Simulation summary

Q: What does r2SCAN+U+rVV10 give for RbTiBr3 (space group P-1)?
A: The highest phonon frequency is 257 cm-1, the mean phonon frequency is 109 cm-1, the Debye temperature of the mean phonon frequency is 208 K, the widest phonon gap is 31 cm-1, the zero point energy is 20.2 meV/atom and the isochoric specific heat at 298 K is 0.324 J/(g K).